DFT results

formula & symmetry & system & theory & remark & result \\
\hline
ZrSiO$_4$ & I4$_1$/amd & La-for-Zr substitution, charge +1, spin 1, about C1 symmetry, nucleus: O with 1 Si at 1.66 Å and 2 Zr at 2.20 to 2.30 Å, 2.26 Å from the atom with the most spin & PBEsol on HSE06 geometries & the defect's images may have set the spin's place & ¹⁷O A$_{iso}$ -16.6 MHz; ¹⁷O anisotropic hfi parameter (A∥ − a)/2 -24.2 MHz; spin-up minus spin-down electron count in the atom's Voronoi cell 0.305 electrons \\
P adatom on bare InAs(110) & - & - & GGA-PBEsol & the same calculation in r2SCAN+rVV10 missed its lab check on barriers; the adatom is metastable, as it's lower once it enters or rearranges the surface; it may sink or react before it hops & activation energy for surface diffusion by hopping, second-lowest-barrier direction 0.993 eV \\
sixfold-coordinated site on ScF$_3$(100) & - & reaction Sc* + 3 F* + 3 CH3OH(g) → Sc vacancy + Sc(OCH3)3(g) + 3 HF(g) at a top Sc atom (originally bonded to 6 F), 1.62 nm² surface cell & HSE06-D3(BJ)//r²SCAN+rVV10 & r2SCAN+rVV10 missed its lab check on which materials etch; includes a rearrangement of the surface; the vacancy's form may be peculiar to r2SCAN+rVV10 & ΔE$_{rxn}$ per atom removed (overall reaction) 6.59 eV \\
gas-phase reaction of AlF$_3$ with (CH$_3$)$_3$CNH$_2$ to form Al((CH$_3$)$_3$CNH)F$_2$ by proton transfer and HF elimination & - & - & PW6B95-D3(BJ)//ωB97X-D3(BJ) & - & H(products) − H(reactants) at 298 K 75.1 kJ mol⁻¹ \\
Ti(0001) with 3.4×10¹⁴ cm⁻² F adsorbed on the terrace & - & etch step *TiF + *F → TiF2(g) (the Ti is an adatom, and takes F from the terrace), 1.19 nm² surface cell & r²SCAN+rVV10 & r2SCAN+rVV10's magnetism here may be an artefact & change in zero-point energy from initial state to transition state -0.02 eV \\
(0001)-oriented LaF$_3$ surface & - & reaction La* + 3 F* + 3 Hacnac(g) → La vacancy + La(acnac)3(g) + 3 HF(g) (acnac = 4-iminopent-2-en-2-olate) at a top La atom (originally bonded to 9 F), 1.33 nm² surface cell & HSE06-D3(BJ)//r²SCAN+rVV10 & r2SCAN+rVV10 missed its lab check on which materials etch & ΔE$_{rxn}$ per atom removed (overall reaction) 6.19 eV \\
shorted FeCAP made of (001)-oriented Pca21 Hf$_{0.5}$Zr$_{0.5}$O$_2$ and (111)-oriented, tantalum-terminated TaN electrodes & - & 8 cation planes thick, ordered alloy, rock-salt TaN strained to fit the film, abrupt single-domain model, polarization counted from cubic fluorite, with 1/2 O removed and 1/2 F added for each outermost cation at its top interface, polarized toward the top interface & r²SCAN+rVV10 & not checked against measurements; an electrode reconstructed; an electrode reconstructed in the reference capacitor & change in electron barrier height at the top interface relative to the stoichiometric interface -0.28 eV \\
gas-phase reaction Ni(OH)Cl + H$_2$O → Ni(OH)$_2$ + HCl & - & - & ωB97X-D3(BJ) & - & change in entropy from reactants to products at 298 K and 1 bar -12.7 J/(mol K); change in zero-point energy on reaction -6.4 kJ mol⁻¹ \\
the reaction CuH* + H* → Cu* + H2* on Al/Cu-terminated θ-CuAl2(101) & - & - & RPBE//rev-vdW-DF2 & this method puts whole depositions too far uphill & ΔE$_{rxn}$ (species adsorbed separately) 0.15 eV \\
substitutional H on an O site in amorphous indium magnesium oxide (In/Mg = 5/1) & - & averaged over sites & DD-PBE0 & a learned potential made the glass; not checked against measurements & ΔE$_{fill}$ per H from H$_2$ gas, empty vacancy q = 0, filled vacancy q = +1, E$_F$ at CBM (negative = energetically favourable) -0.32 eV; ΔE$_{fill}$ per H from H$_2$ gas, empty vacancy q = +2, filled vacancy q = +1, E$_F$ at CBM (negative = energetically favourable) -0.30 eV \\
amorphous HfO$_2$ surface at a coverage of 6.7 F atoms per nm² & - & O atom (bonded to H and C; donating an H bond to F) of intact adsorbed acetic acid, θ = 0.84 nm⁻² & r²SCAN on r²SCAN+rVV10 geometries & one small patch, and a learned potential made the glass; the surface is metastable, as it has a lower form; at best metastable, as a reacted form is lower; a bond of the surface opens & Bader effective charge of oxygen in the ground state -1.23 e; O Bader charge (core-hole state, incl. hole charge) -0.72 e; screening electrons gained by the adsorbate with the core hole (Bader count, which overstates charge transfer) 0.14 \\
reaction Ti(CH3)2Cp2* → Ti(CH3)2(Cp)* + (Cp)* on Si/Ti-terminated Ti5Si3(0001) & - & - & harmonic transition-state theory on optB88-vdW//rev-vdW-DF2 & the same calculation in rev-vdW-DF2 missed its lab check on barriers; the program warned about an electronic state; the path may rise further; only an estimate, as no saddle converged & log10 of the forward rate constant in s⁻¹ at 200 °C 8.6; log10 of the forward rate constant in s⁻¹ at 300 °C 9.4; log10 of the forward rate constant in s⁻¹ at 400 °C 9.9; log10 of the reverse reaction rate per site in s⁻¹ at unit coverages and 300 °C -11.0; common logarithm of the reaction probability per molecule striking the surface from the gas at 300 °C 0.0 \\